Simulation summary

Formula	Case	Theory	Minimum O-Mo internuclear distance [Å]	Oxygen solute charge by Bader partitioning [e]	Segregation-induced normal expansion of the grain boundary, relative to the undecorated boundary [Å]
O-decorated Σ3 (111)[1-10] STGB of BCC Mo	interstitial, 5.82 solute atoms per nm²	r2SCAN	2.10	-1.26	0.20